Computed values

Co(PF$_{2}$)(PF$_{3}$) on Al/Co-terminated CoAl(110) by rev-vdW-DF2 (remark: some starts fell apart, so it may be short-lived) → net atoms-in-molecules (AIM) charge of the adsorbate -0.62 e, change in work function due to adsorption of one adsorbate per 0.91 nm² 0.60 eV, highest harmonic wavenumber of the adsorbate 842 1/cm